DFT results

compound & case & theory & remark & result \\
\hline
gaseous 1-dimethylamino-2-propanol (Hdmap) & C atom (bonded to H, O and 2 C), free gas-phase molecule & r2SCAN+rVV10 & - & bond length C-H 1.10 Å; bond length C-O 1.42 Å; shortest bond length C-C 1.51 Å; longest bond length C-C 1.52 Å \\
α-cristobalite SiO2(101) with 4.9 single silanols per nm² & C atom (in C4H10Ga; bonded to 2 H, C and Ga; one of 2 alike) of the adsorbed product of the step O-H* + GaEt3 → O-GaEt2* + C2H6, coverage 0.61 per nm² & r2SCAN+rVV10 & the product may have lower forms & bond length C-H 1.09 Å; bond length C-C 1.53 Å; bond length C-Ga 1.96 Å; height above the adsorbate-free surface's top heavy atom 1.6 Å \\